Computed values

We ran r²SCAN+rVV10 on lone vanadium adatom on suspended monolayer 1H-MoSe2 with one Mo vacancy and its entire first Se coordination shell of six atoms also vacant (at the transition state for passing through) (remark: the spin state depends on the k-mesh; the top is a crossing of two electronic states) and found that its V magnetic moment (Hirshfeld) is 2.38 μ_B and its N↑ − N↓ is 5 μ_B.